crystal & symmetry & system & functional & remark & result \\
\hline
Ge monolayer on Si(001)-(2×1), bare except at the reaction site & - & reaction Ge2H5* → GeH2* + GeH3* (decomposition of an adsorbed fragment; the group's GeH3 moves to a surface Ge atom that is three or more bonds from its site, and its Ge atom bonds to a surface Ge atom that is bonded to its site) at the two atoms of one dimer (Ge-Ge2H5 and Ge-H), lateral cell area of 2.36 nm² & HSE06-D3(BJ)//r²SCAN+rVV10 & not checked against measurements; other bonds change too & reaction energy -0.74 eV \\
L12 Al3Sc(111) / about 5 Å of melt-quenched TiN / L12 Al3Sc(111) junction & - & lowest-energy configuration among 3 small samples, ordered bottom → top, parallel close-packed directions, leads aligned to each other & PBEsol & the same calculation in r2SCAN missed its lab check; a learned potential made the glass; the film has reacted with the leads & rigid work of separation (at the weakest rigid cut) 2.65 J/m²; relaxed work of separation (at the weakest rigid cut) 2.52 J/m²; rigid work of separation (between the lower Al3Sc and the TiN) 4.09 J/m²; rigid work of separation (between the TiN and the upper Al3Sc) 6.29 J/m² \\
GaN (0001̄) surface, 2×2, Ga adatoms, otherwise adsorbate-free & - & reaction H2(g) → H* + H* (dissociative adsorption; H goes to the N rest atom and H to the Ga adatom) at an adatom and the nearest rest atom (bare Ga and bare N), lateral cell area of 1.05 nm² & transition-state theory on rev-vdW-DF2//r²SCAN+rVV10 & r2SCAN+rVV10 missed its lab check on barriers & log10 of the rate of crossing the barrier in s⁻¹ (from the gas at 1 Torr, per free site, 700 °C) 2.5; log10 of the rate of crossing the barrier in s⁻¹ (from the gas at 1 Torr, per free site, 900 °C) 2.7; log10 of the rate of crossing the barrier in s⁻¹ (from the gas at 1 Torr, per free site, 1100 °C) 2.9 \\
cubic elemental silver & Fm3̄m, No. 225 & Sn substitutional (Sn_{Ag}) & RPBE & the same calculation in PBEsol missed its lab check & relaxation volume 5.6 Å³; slope of the formation energy with tensile biaxial strain in the (111) plane -30 meV/%; slope of the formation energy with tensile strain under uniaxial stress along [100] -4 meV/% \\
OH-terminated α-cristobalite SiO₂(101) (4.9 single silanols/nm²) & - & etch step (*O)3Si(OH) + H2O(g) + H2O(g) → (*O)2Si(OH)2 + *OH + H2O(g) (H2O breaking the Si-O back bond, with a second H2O as the proton's relay), A = 1.63 nm² per surface cell & ωB97M-V//r²SCAN+rVV10 & not checked against measurements; a better way to the gas may need less & desorption energy of the gaseous product 0.38 eV \\
sublimation 1/2 Al2(C6H11O)2Cl4(s) → AlC6Cl2H11O(g) (C6H11O has SMILES [O-]C1CCCCC1) & - & molecular crystal, SG P1̄, 1 f.u./primitive cell & r²SCAN+rVV10//rev-vdW-DF2 & the same calculation in rev-vdW-DF2 missed its lab check on differences between like compounds & static sublimation energy (no vibrations) 236.9 kJ/mol; sublimation enthalpy at 298 K 231.4 kJ/mol \\
alpha-silicon nitride & - & Ba dopant on a Si site (Ba_{Si}), Wyckoff position 6c, coordinated by 4 N at an average distance of 1.74 Å & DD-RSH-CAM & a charge may not be stable & zero phonon line (electron capture at charge -1) 3.65 eV; relaxation energy (electron capture at charge -1) 0.96 eV; mean phonon energy (electron capture at charge -1) 92 meV; lower bound on the Huang Rhys factor (electron capture at charge -1) 10.5; classical barrier to nonradiative capture (electron capture at charge -1) 1.88 eV; emission peak if radiative (electron capture at charge -1) 2.69 eV \\
low-density non-crystalline InGaZnO₄ (mass density 4.75 g/cm³) & - & O atom (bonded to 1 In and 2 Zn; 3.32 Å from the defect) at interstitial H (charge -1; as H on metal; nearest metals In at 1.7 Å, Zn at 3.2 Å, Ga at 3.4 Å, Ga at 3.7 Å and Zn at 3.8 Å) & HSE06 on r²SCAN geometries & such values missed their lab check; a learned potential made the glass; usually not the lowest form at this charge & quadrupole coupling C_Q of ¹⁷O 4.55 MHz \\
B-doped Σ9 (114)[11̄0] symmetric tilt grain boundary in bcc Mo & - & 0.84 nm² per solute atom & RPBE & the same calculation in r2SCAN missed its lab check & segregation energy from an interstitial site in bulk Mo (negative if bound) (most stable site) -3.19 eV \\
HCOOH* → HCO* + OH* on Ru(0001) & - & - & optB88-vdW//rev-vdW-DF2 & not checked against measurements & reaction energy (each species adsorbed separately) -0.46 eV \\
lutetium and niobium co-doped HfO₂, monoclinic P21/c polymorph, 6.25% and 6.25% of cation sites respectively & - & unstressed, disorder represented by a single Hf₂₈Lu₂Nb₂O₆₄ quasirandom cell & r²SCAN+rVV10 & - & mean Born effective charge of Lu 3.86 e; mean Born effective charge of Hf 5.17 e; mean Born effective charge of Nb 6.18 e; mean Born effective charge of O -2.57 e \\
cubic Laves phase Al₂La & - & (110) single crystal, in-plane transport perpendicular to [11̄0], fully diffuse surface scattering (p = 0) & r²SCAN + a Boltzmann size-effect model & not checked against measurements; its bulk resistivity comes from a calculation that missed its lab check & thin-film resistivity at 295 K (5 nm thick) 69.1 μΩ cm; thin-film resistivity at 295 K (10 nm thick) 60.2 μΩ cm; thin-film resistivity at 295 K (20 nm thick) 55.6 μΩ cm \\